DFT results

Calculations on a S_O center in SrBi2O6 (P-31m, #162) (1 in every 18 substituted) with hybrid DFT (HSE06) yield a substitution energy E_sub of 1.95 eV.
With rVV10, we obtain for Sb substituting for Se (site 3 of 4) in AsSe2 (C2/m) (1 in 24) a substitution energy E_sub of 0.50 eV.
With PBEsol+D3(BJ), we obtain for an As_Se center in a sheet of Bi2S2Se (1 in every 7 substituted) (remark: doubtful: it includes the strain energy of another functional's geometry) a substitution energy E_sub of 1.85 eV.
With DFT-LDA, we obtain for an Ag_Au center (next to 4 Al and 9 Au) in Au7Al5 (C2/m, #12) (1 in every 21 substituted) (remark: doubtful: it includes the strain energy of another functional's geometry) a substitution energy E_sub of 0.18 eV.
Calculations on a P_Te center (site 3 of 4) in Cd5ZnS2Te4 (P1, #1) (1 in every 8 substituted) with DFT (r2SCAN) yield a substitution energy E_sub of 1.53 eV.
Calculations on Zn substituting for Cu in LaCu4Ga (F-43m) (1 in 16) with DFT-LDA (remark: doubtful: it includes the strain energy of another functional's geometry) yield a substitution energy E_sub of 0.19 eV.
With optB86b-vdW, we obtain for an Au_Pd center (next to 7 Mg, 6 Pd and 1 Sn) in Mg5Pd6Sn (P2/m, #10) (1 in every 12 substituted) (remark: doubtful: it includes the strain energy of another functional's geometry) a substitution energy E_sub of 0.29 eV.
With DFT (PBEsol), we obtain for Hf substituting for Nb (next to 3 S and 3 Se) in Li2Nb2Se3S (P3m1) (1 in 8) a substitution energy E_sub of -0.73 eV.
With vdW-DF-cx, we obtain for an Au_Mg center in Mg2Pb5Se7 (P-1, #2) (1 in every 4 substituted) (remark: doubtful: it includes the strain energy of another functional's geometry) a substitution energy E_sub of 3.56 eV.
Calculations on a Zr_Ta center in TaTi3Si2Ge2 (Pmm2, #25) (1 in every 4 substituted) with PET-OMAD-S (machine-learned potential) yield a substitution energy E_sub of -0.69 eV.
Calculations on a Mn_Fe center in FeCo3PtNi3 (R-3m, #166) (1 in every 4 substituted) with MACE-MPA-0 (machine-learned potential) yield a substitution energy E_sub of -0.13 eV.
With DFT (r2SCAN), we obtain for an Al_Zn center in PtAu2Zn (P4mm, #99) (1 in every 8 substituted) a substitution energy E_sub of -0.98 eV.
With PBEsol+D3(BJ), we obtain for a S_O center (site 3 of 3) in Ba3La4O9 (R3, #146) (1 in every 18 substituted) (remark: doubtful: it includes the strain energy of another functional's geometry) a substitution energy E_sub of 1.71 eV.
Calculations on a W_Mo center in Nb7Mo (I4/mmm, #139) (1 in every 4 substituted) with DFT (PBEsol) yield a substitution energy E_sub of 0.13 eV.
With MS-B86bl, we obtain for Hg substituting for Ag in Rb3KAg2P2 (Pm) (1 in 8) (remark: doubtful: it includes the strain energy of another functional's geometry) a substitution energy E_sub of 0.72 eV.
Calculations on a Pb_In center in La2Pt2In (P4/mbm, #127) (1 in every 6 substituted) with DFT (r2SCAN) yield a substitution energy E_sub of -0.01 eV.
With MACE-MPA-0 (machine-learned potential), we obtain for C substituting for P in Mg2Cu3P (P63/mmc) (1 in 6) a substitution energy E_sub of 3.64 eV.
Calculations on a Zr_Nb center in NbPt (P4/mmm, #123) (1 in every 16 substituted) with hybrid DFT (HSE06) yield a substitution energy E_sub of -0.33 eV.
Calculations on Ge substituting for P (next to 4 In) in In4AlP4Sb (I-4m2) (1 in 12) with r2SCAN+D3(BJ)-ATM+SOC (remark: doubtful: it includes the strain energy of another functional's geometry) yield a substitution energy E_sub of 1.23 eV.
With DFT (r2SCAN), we obtain for Se substituting for Te in USbTe (P4/nmm) (1 in 8) (remark: doubtful: it includes the strain energy of another functional's geometry) a substitution energy E_sub of -0.55 eV.
Calculations on a W_V center (site 1 of 3) in TiTa2V3C3 (P3m1, #156) (1 in every 12 substituted) with DFT (r2SCAN) yield a substitution energy E_sub of 0.36 eV.
With DFT (PBEsol), we obtain for an In_Si center in Zr2Si2TeSe (P4mm, #99) (1 in every 8 substituted) (remark: doubtful: it relaxed to a cell whose proportions differ from the given one's by over 8%) a substitution energy E_sub of 1.46 eV.
With DFT (r2SCAN), we obtain for Ru substituting for Fe in FeCo2Ga (Fm-3m) (1 in 8) a substitution energy E_sub of 0.71 eV.
With DFT (r2SCAN), we obtain for a Ga_Al center (next to 4 Pt) in Pt2CuAl3 (P-4m2, #115) (1 in every 12 substituted) a substitution energy E_sub of 0.49 eV.
Calculations on Li substituting for Zn in YRh2Zn3 (P6/mmm) (1 in 18) with hybrid DFT (HSE06) yield a substitution energy E_sub of 0.58 eV.
Calculations on a Ni_Fe center in Sc2FePt (Fm-3m, #225) (1 in every 8 substituted) with PET-OMat-S (machine-learned potential) yield a substitution energy E_sub of -0.89 eV.
With hybrid DFT (HSE06), we obtain for a K_Ba center in Ba2Pt8As (Cm, #8) (1 in every 6 substituted) a substitution energy E_sub of 2.57 eV.
With hybrid DFT (HSE06), we obtain for a Sb_Sn center in Pb3SnSe2Te2 (P4mm, #99) (1 in every 4 substituted) (remark: doubtful: it includes the strain energy of another functional's geometry) a substitution energy E_sub of 1.03 eV.
With DFT (r2SCAN), we obtain for a Li_Cr center in L12 CrPt3 (1 in every 8 substituted) a substitution energy E_sub of -0.37 eV.
Calculations on a Sb_Ge center in TiIrGe (P-62c, #190) (1 in every 12 substituted) with SCAN+rVV10 (remark: doubtful: it includes the strain energy of another functional's geometry) yield a substitution energy E_sub of 0.82 eV.
With DFT-LDA, we obtain for a Se_Cd center in wurtzite cadmium telluride (1 in every 18 substituted) (remark: doubtful: it includes the strain energy of another functional's geometry) a substitution energy E_sub of 2.07 eV.
With DFT (r2SCAN), we obtain for a Gd_Y center in Y2Pt3NiGe4 (C222, #21) (1 in every 6 substituted) a substitution energy E_sub of 0.08 eV.